Sr6ZrO8 (Fm-3m) / SevenNet-l3i5 (machine-learned potential) / enthalpy of formation -2.89 eV per atom
BeZnS$_{2}$ (P$\bar{4}$m2, No. 115) / evGW0@r2SCAN / calculated largest gap near E$_{F}$ 4.366 eV / calculated HOMO-LUMO energy gap ΔE$_{HL}$ 4.366 eV
CrSi2-type TaGe$_{2}$, Na atom occupying a Ta lattice site, dopant: Na, 16.7% / r2SCAN+SOC / electronic DOS in a window of about ±0.4 eV centered on the Fermi energy 0.319 states/eV per atom
Bi$_{5}$SbS$_{4}$Te$_{5}$ (Cm, No. 8), atomically thin sheet, 2L / rVV10 / ionization potential (IP) 5.70 eV
Ga$_{6}$NP$_{3}$As$_{2}$ (Pm, No. 6), neutral P self-interstitial, 24-atom supercell, elemental reference states / HSE06 hybrid DFT / defect formation energy 1.48 eV
TiHf$_{5}$Zr$_{3}$ (P$\bar{6}$2m, No. 189) / AM05 / electronic DOS in a window of about ±0.4 eV centered on the Fermi energy 0.994 states/eV per atom / excess enthalpy over a mechanical mixture of P6/mmm TiZr$_{8}$ and P6/mmm TiHf$_{8}$ -13.54 meV per atom
ThSi2-type YSi$_{2}$(1 1 0) surface (I4$_{1}$/amd, No. 141), film thickness 5.5 Å / r2SCAN+SOC / electronic DOS in a window of about ±0.2 eV centered on the Fermi energy 0.398 states/eV per atom
RuPtNiAl$_{3}$ (P4mm, No. 99), neutral vacant Pt site, calculated in a cell of 24 atoms / r2SCAN meta-GGA / mean outward NN displacement Δr around the defect -0.035 Å / maximum host-atom displacement 0.091 Å
RuSn$_{3}$Pb$_{5}$ (Amm2, No. 38) / HSE06 hybrid DFT / volume 27.2 Å3/atom
Pb$_{4}$Sn$_{4}$S$_{4}$TeSe$_{3}$ (Cm, No. 8) / r2SCAN meta-GGA / electron band mass 0.15 m_0
Hf$_{3}$Zr$_{2}$Mn(1 0 0) surface (Cmmm, No. 65), film thickness 9.7 Å / r2SCAN+rVV10 / electronic DOS in a window of about ±0.2 eV centered on the Fermi energy 1.199 states/eV per atom
LaAu5 (P6/mmm) / DFT (PBEsol) / electronic DOS in a window of about ±0.4 eV centered on the Fermi energy 0.543 states/eV per atom
Ir3CoSi2 (Pmc21), (110) surface, 10.4 Å film / HSEsol / calculated band gap 0.00 eV
Li$_{4}$MoO$_{5}$ (P$\bar{1}$, No. 2), Br atom occupying an O lattice site (site 2 of 5), on 1 of 20 sublattice sites / r2SCAN+D3(BJ)-ATM / net spin magnetization integrated over the cell 1 μB
Zr$_{4}$GaSi (I422, No. 97), In atom occupying a Ga lattice site, on 1 of 4 sublattice sites / mBEEF / electronic DOS in a window of about ±0.4 eV centered on the Fermi energy 0.818 states/eV per atom
BaSrGeSe4 (P21/m), In substituting for Ge, 1 in 4 / DFT (PBEsol) (remark: doubtful) / substitution energy 0.30 eV
Ti$_{3}$Ru (Immm, No. 71) / DFT (PBEsol) / volume 15.2 Å3/atom
Nb2GaC (R-3m), Pb substituting for Ga, 1 in 7 / DFT (PBEsol) / electronic DOS in a window of about ±0.4 eV centered on the Fermi energy 0.491 states/eV per atom
Nb$_{2}$Ni(1 0 0) surface (I4/mcm, No. 140), film thickness 6.2 Å / HSE06 hybrid DFT / E$_{vac}$ − E$_{F}$ 3.46 eV
VOF$_{2}$ (Imm2, No. 44), atomically thin sheet, 1-layer / r2SCAN+D3(BJ) / magnetization M 0.25 μ_B/atom
TaO$_{2}$ (I4$_{1}$/a, No. 88), Sc atom occupying a Ta lattice site, on 1 of 8 sublattice sites / r2SCAN+rVV10 (remark: doubtful: it includes the strain energy of another functional's geometry) / substitution energy -2.94 eV
Co$_{2}$Pd$_{3}$Ni$_{2}$ (R3m, No. 160) / EAM (force field) / G$_{VRH}$ 58.52 GPa / aggregate Young's modulus Y (VRH) 157.4 GPa / C$_{11}$ 261.4 GPa / C$_{12}$ 128.6 GPa / C$_{13}$ 114.0 GPa / C$_{33}$ 287.7 GPa
YSc$_{4}$GaN$_{6}$ (P2/m, No. 10), neutral vacant N site (site 1 of 4), 24-atom supercell, elemental reference states / r2SCAN meta-GGA / defect formation energy 3.07 eV
ordered HgTe$_{0.5}$S$_{0.5}$ (P1, No. 1) / DFT (PBEsol) / hole eff. mass (directional harmonic avg.) 0.638 m_0 / excess enthalpy over a mechanical mixture of P3221 HgTe and P3221 HgS 28.57 meV per atom
MoVSe$_{4}$ (Pmma, No. 51), neutral vacant Mo site, calculated in a cell of 24 atoms / optB86b-vdW / electronic DOS in a window of about ±0.4 eV centered on the Fermi energy 0.575 states/eV per atom / spin polarisation of the electronic states near the Fermi level -1.75 % / net spin magnetization integrated over the cell 0.376 μB / max. atomic spin moment m$_{s}$ 0.168 μB
ZrPd$_{2}$Zn$_{2}$ (P4/mbm, No. 127) / DFT (PBEsol) / enthalpy of formation -0.51 eV per atom
Zn8S5Se3 (Pmm2), As substituting for Se (site 2 of 2), 1 in 6 / r2SCAN meta-GGA / calculated largest gap near E$_{F}$ 1.512 eV / calculated HOMO-LUMO energy gap ΔE$_{HL}$ 0.000 eV
Mg$_{3}$Y$_{2}$Si$_{3}$N$_{8}$ (Pm, No. 6), neutral interstitial H, calculated in a cell of 32 atoms / MS-B86bl / calculated largest gap near E$_{F}$ 1.893 eV / calculated HOMO-LUMO energy gap ΔE$_{HL}$ 0.000 eV
CsSrBr$_{3}$ (R$\bar{3}$, No. 148) / HSE06 hybrid DFT / volume 45.8 Å3/atom
AgInSTe(0 1 0) surface (Cc, No. 9), film thickness 4.3 Å / HSE06 hybrid DFT / E$_{vac}$ − E$_{CBM}$ 3.54 eV
PbFCl-type EuOCl (P4/nmm, No. 129), F atom occupying an O lattice site, on 1 of 8 sublattice sites / optPBE-vdW / electronic DOS in a window of about ±0.4 eV centered on the Fermi energy 1.827 states/eV per atom / spin polarisation of the electronic states near the Fermi level 100 % / net spin magnetization integrated over the cell 49 μB / max. atomic spin moment m$_{s}$ 6.127 μB
Co$_{2}$PdNi(11$\bar{2}$0) surface (P$\bar{6}$m2, No. 187), film thickness 6.4 Å / HISS (remark: doubtful: the cells may be in different spin or electronic states, so their differences needn't come from the stated change) / E$_{vac}$ − E$_{F}$ 4.19 eV